Computed values

CdAl₄P₄Se [R3m]
functional: r2SCAN
splitting of the top two valence bands: 0.00 eV

PbGa₂I₆ [R3]
functional: r2SCAN+rVV10
splitting of the top two valence bands: 0.71 eV

Tl3PmAc2S6 [C2/m]
functional: r2SCAN+rVV10
splitting of the top two valence bands: 0.98 eV

C₁₀H₁₂Br₂O₄ [P2₁/c]
functional: r2SCAN+rVV10
splitting of the top two valence bands: 0.00 eV

RuMo₂S₄ [P1̄]
functional: r2SCAN
splitting of the top two valence bands: 0.14 eV

strontium sulfoapatite (Sr₁₀(PO₄)₆S)
functional: r2SCAN
splitting of the top two valence bands: 0.00 eV

ZrNb₃O₆ [R3̄]
functional: r2SCAN
splitting of the top two valence bands: 0.35 eV

Cs₃AsSe₄ [Pnma]
functional: r2SCAN+rVV10
splitting of the top two valence bands: 0.00 eV

RbBiGeS₄ [P2₁/c]
functional: r2SCAN+rVV10
splitting of the top two valence bands: 0.00 eV

BiAlTeCl₄ [I4̄]
functional: r2SCAN+rVV10
splitting of the top two valence bands: 0.00 eV

Rb3Pr2PmS6 [C2/m]
functional: r2SCAN+rVV10
splitting of the top two valence bands: 0.00 eV

Zn₂(TeO₃)F₂ [Pnma]
functional: r2SCAN
splitting of the top two valence bands: 0.00 eV

RaErAgTe₃ [Cmcm]
functional: r2SCAN+rVV10
splitting of the top two valence bands: 0.02 eV

BaSn₂Te₃ [Pmc2₁]
functional: r2SCAN+rVV10
splitting of the top two valence bands: 0.01 eV

W₂MoTe₄Se₂ [P3m1]
functional: r2SCAN+rVV10
splitting of the top two valence bands: 0.16 eV

PtGeTe [Pca2₁]
functional: r2SCAN
splitting of the top two valence bands: 0.42 eV

C₁₃H₁₃BrN₂O₂ [P2₁]
functional: r2SCAN+rVV10
splitting of the top two valence bands: 0.14 eV

RbPd₂Se₃ [R3̄m]
functional: r2SCAN+rVV10
splitting of the top two valence bands: 0.00 eV

Ca₂Ag₃F₇ [Cmc2₁]
functional: r2SCAN
splitting of the top two valence bands: 0.00 eV

CsAc(SeO₄)₂ [P3̄]
functional: r2SCAN
splitting of the top two valence bands: 0.00 eV

La2AgBiS5 [Pnma]
functional: r2SCAN
splitting of the top two valence bands: 0.12 eV

Ag₂TeF₆ [P4₂/mnm]
functional: r2SCAN
splitting of the top two valence bands: 0.00 eV

Na₃DyI₆ [C2]
functional: r2SCAN+rVV10
splitting of the top two valence bands: 0.00 eV

BaTeS₃ [Pna2₁]
functional: r2SCAN+rVV10
splitting of the top two valence bands: 0.30 eV

Sr₂PrSbO₆ [P2₁/c]
functional: r2SCAN
splitting of the top two valence bands: 0.00 eV

RbZn(SO₄)Cl [P2₁/c]
functional: r2SCAN
splitting of the top two valence bands: 0.00 eV

PbGa₂O₅ [Cmcm]
functional: r2SCAN
splitting of the top two valence bands: 0.00 eV

RbPdAsS4 [I4/mcm]
functional: r2SCAN+rVV10
splitting of the top two valence bands: 0.14 eV

FrK₂I₃ [P3̄m1]
functional: r2SCAN+rVV10
splitting of the top two valence bands: 0.00 eV

C₃H₈N₄O₂ [P2₁/c]
functional: r2SCAN+rVV10
splitting of the top two valence bands: 0.00 eV

KCe2CuS5 [I4/mcm]
functional: r2SCAN
splitting of the top two valence bands: 0.00 eV

ZnHfO₃ [R3̄c]
functional: r2SCAN
splitting of the top two valence bands: 0.00 eV